Calculations on the (110) surface of Ru-Cu-Al compound RuCuAl3 (space group #107) (thickness t = 4.4 Å) with MVS yield a vacuum work function of 4.57 eV.

Calculations on the (110) surface of Sc-Pt-Ga-Al compound ScPtGaAl (space group #36) (thickness t = 11.5 Å) with r²SCAN+SOC yield a vacuum work function of 3.40 eV.

With optPBE-vdW, we obtain for the (100) surface of Rh-Ni compound Rh3Ni (space group #139) (thickness t = 3.7 Å) a vacuum work function of 5.34 eV.

Calculations on the (110) surface of Fe-Co-Pt-Ni compound FeCoPt4Ni4 (space group #99) (thickness t = 5.6 Å) with HSE06 hybrid DFT yield a vacuum work function of 4.75 eV.

Calculations on a LaNi2GeN(100) slab (space group #63) (thickness t = 7.3 Å) with SG4 yield a vacuum work function of 3.55 eV.

With vdW-DF2, we obtain for the (110) surface of Ru-Pt-Ni-Al compound RuPtNi3Al5 (space group #99) (thickness t = 4.2 Å) a vacuum work function of 4.98 eV.

With DFT (PBEsol), we obtain for the (001) surface of Ag3Te2 (space group P-421m) (20.5 Å film) a vacuum work function of 4.96 eV.

With LDA+SOC, we obtain for a (111) film of SrTl3 (about 8 Å thick) a vacuum work function of 3.46 eV.

Calculations on the (100) surface of InGa4Al (space group C2/m) (10.2 Å film) with DFT (PBEsol) yield a vacuum work function of 4.16 eV.

With HSE06 hybrid DFT, we obtain for the (101) surface of Ag-Cu compound Ag2Cu3 (space group #139) (thickness t = 8.2 Å) a vacuum work function of 4.17 eV.

With HSE06 hybrid DFT, we obtain for the (001) surface of Ti-W compound TiW2 (space group #139) (thickness t = 4.7 Å) (remark: doubtful) a vacuum work function of 3.59 eV.

Calculations on the (110) surface of Ag-Cu compound Ag4Cu (space group #47) (thickness t = 9.1 Å) with r2SCAN meta-GGA yield a vacuum work function of 4.44 eV.

With optPBE-vdW, we obtain for a slab cut parallel to the (100) plane of barium copper germanide BaCuGe3 (thickness ≈ 9 Å, indices referred to the ordered cell, Ag substituted for the outermost Cu) a vacuum work function of 3.72 eV.

Calculations on the (100) surface of SrCu2As2 (space group P4/nmm) (8.5 Å film) with r²SCAN+SOC yield a vacuum work function of 4.11 eV.

With r²SCAN+SOC, we obtain for the (110) surface of Hf-Pd-Ag compound HfPd2Ag (space group #123) (thickness t = 12.0 Å) a vacuum work function of 4.44 eV.

Calculations on a slab cut parallel to the (110) plane of Sc-Pt-In compound ScPt2In (thickness of about 7 Å, with substitution of the outermost In by Sn) with DFT-LDA (remark: doubtful) yield a vacuum work function of 4.32 eV.

Calculations on the (100) surface of Mo-Pd compound MoPd2 (space group #63) (thickness t = 8.2 Å) with SOGGA yield a vacuum work function of 5.02 eV.

With r2SCAN meta-GGA, we obtain for the (001) surface of V-Ru compound V11Ru (space group #71) (thickness t = 6.2 Å) a vacuum work function of 4.88 eV.

Calculations on a free-standing 2D crystal of Mo2ReSSe5 (space group #8) (1 layer thick) with HSE06+D3(BJ) (remark: doubtful) yield a vacuum work function of 4.19 eV.

Measurements on Pt (Fm-3m) find a work function of 5.7 eV (approximate value). With WC, we obtain for the (311) surface of Pt (space group Fm-3m) (9.5 Å film) a vacuum work function of 5.62 eV.

Calculations on the (010) surface of tantalum nickel phosphide TaNiP (space group #62) (thickness t = 3.6 Å) with HISS+SOC yield a vacuum work function of 4.55 eV.

With HSE06 hybrid DFT, we obtain for the (110) surface of Ru-Pt-Pd compound RuPt5Pd4 (space group #123) (thickness t = 3.9 Å) a vacuum work function of 5.42 eV.

With r²SCAN+SOC, we obtain for an ordered Mg0.5Zn0.5Hf0.5Zr0.5(110) slab (space group #99) (thickness t = 10.9 Å) a vacuum work function of 3.82 eV.

Calculations on the (10-10) surface of TiRhP (space group P-62m) (10.8 Å film) with DFT (PBEsol) yield a vacuum work function of 3.77 eV.

Calculations on the (11-20) surface of Ba-Au-Sn compound BaAuSn (space group #194) (thickness t = 9.4 Å) with r2SCAN meta-GGA yield a vacuum work function of 3.49 eV.

Calculations on a (101) film of Hf3Si2 (about 8 Å thick, with Zr for the outermost Hf) with DFT (PBEsol) yield a vacuum work function of 3.73 eV.

Calculations on the (110) surface of YbIr (space group Pm-3m) (6.9 Å film) with HSE06 hybrid DFT yield a vacuum work function of 3.68 eV.

Calculations on the (001) surface of Hf-Rh-Al compound HfRhAl (space group #62) (thickness t = 11.2 Å) with r2SCAN meta-GGA yield a vacuum work function of 3.87 eV.

Calculations on a LaAsS(010) slab (space group #62) (thickness t = 3.9 Å) with HSEsol (remark: doubtful) yield a vacuum work function of 4.85 eV.

Calculations on the (100) surface of cobalt zirconium germanide Co2ZrGe2 (space group #139) (thickness t = 3.8 Å) with HISS+SOC yield a vacuum work function of 4.19 eV.

With r²SCAN+SOC, we obtain for the (100) surface of palladium platinum germanide PdPtGe (space group #119) (thickness t = 6.0 Å) (remark: doubtful: the k-mesh, or the interpolation on it, may be too coarse) a vacuum work function of 4.74 eV.

Calculations on a slab cut parallel to the (001) plane of CeSbTe (thickness of about 9 Å, with substitution of the outermost Te by Se) with DFT (PBEsol) yield a vacuum work function of 4.26 eV.